{"compound": "ErSeI", "space_group": "Pmmn, no. 59", "method": "r2SCAN+D3(BJ)", "remark": "not the ground state", "net magnetic moment [μB/atom]": 1.00}
{"compound": "intermetallic Co4AgRu5", "space_group": "P4/mmm, no. 123", "method": "r2SCAN meta-GGA", "remark": "doubtful", "net magnetic moment [μB/atom]": 0.94}
{"compound": "intermetallic Fe4PdAl5", "space_group": "P4/mmm, no. 123", "method": "r2SCAN meta-GGA", "net magnetic moment [μB/atom]": 0.33}
{"compound": "strontium lutetium iron oxide SrLuFe2O5", "space_group": "P4/mmm, no. 123", "method": "HSE06 hybrid DFT", "net magnetic moment [μB/atom]": 1.00}
{"compound": "molybdenum manganese iridium germanide MoMnIrGe", "space_group": "F-43m, no. 216", "method": "r2SCAN meta-GGA", "remark": "doubtful", "net magnetic moment [μB/atom]": 0.52}
{"compound": "MnPdPtO6", "space_group": "P-31c", "system": "spins alternating (0001) planes", "method": "rev-vdW-DF2", "net magnetic moment [μB/atom]": 0.00}
{"compound": "chromium gallium nitride Cr2GaN", "space_group": "R3m, no. 160", "method": "HSE06 hybrid DFT", "net magnetic moment [μB/atom]": 1.31}
{"compound": "CrCo2Ge", "space_group": "P4/mmm", "method": "AM05", "net magnetic moment [μB/atom]": 1.00}